Calculated properties

With GGA-PBEsol, we obtain for W3Ru2CN4 in P3m1 a net magnetic moment μ of 0.05 μB per atom.
With HSE06, we obtain for SrSe2 in C2/c (at the lattice parameters of SrS2) a computed direct band gap of 1.327 eV.
Calculations on VTa5CN5 in P3m1 with HSE06 yield a computed energy band gap of 0.00 eV.
With SCAN+rVV10, we obtain for MgKRbH4 in I4mm (at 5 GPa) a volume per atom of 13.9 Å³/atom.
With rVV10, we obtain for ZrTiPtS6 in P3m1 a volume per atom of 20.7 Å³/atom.
Calculations on SnPbSeTe in C2 with B3LYP yield an energy relative to the composition-weighted average of Pb2SeTe and Sn2SeTe in their Pmm2 forms of -1.314 meV per atom.
Calculations on ordered In0.6Al0.4P in I-4m2 (+1% biaxial strain parallel to (001)) with r²SCAN yield a lattice constant a of 4.090 Å, a lattice parameter c of 28.39 Å, a mass density of 3.869 g cm⁻³, a nearest-neighbor distance averaged over all atoms of 2.475 Å, a shortest In–X distance (X in the first shell) of 2.541 Å and a first-shell In bond distance (max.) of 2.551 Å.
With PET-MAD-S 1.6 (machine-learned potential), we obtain for LuNaPoTe in R3m (superlattice period 1 + 1) a ΔEf of -1.36 eV/atom.
Calculations on InAlAsSb in Pmmn with GGA-PBEsol yield a bulk modulus B of 63 GPa.
Calculations on AlRbCl6 in P1 with r2SCAN+D3(BJ)-ATM (remark: doubtful: it includes the strain energy of another functional's geometry) yield a ΔEf of -1.58 eV/atom.
With GGA-PBEsol, we obtain for TiNaSe2 in I-4m2 a DOS within ~0.2 eV of EF of 0.568 states/eV per atom, an average electron speed at the Fermi level of 2.013 10⁵ m/s, a spin polarisation in the vicinity of the Fermi level of 61.78 %, a Voigt–Reuss–Hill shear modulus of 7.33 GPa, a VRH Young's modulus of 20.57 GPa and a stiffness matrix element C11 of 59.38 GPa.
Calculations on SnPtPd2 in P4/mmm ((001) biaxial strain, ε∥ = -4.5%, ε⊥ = 0) with r²SCAN yield a lowest optical-branch frequency at the BZ center (negative for an imaginary mode) of 110.5 cm⁻¹.